Simulation summary

formula  symmetry  case  method  net magnetic moment of the simulation cell (spin only) [μB]  largest atomic spin magnetic moment [μB]
orthorhombic Ca₂CoCuN₂  Pmmm, no. 47  Ir incorporated on the Co sublattice, 1 of 4 replaced  optPBE-vdW  0.049  1.122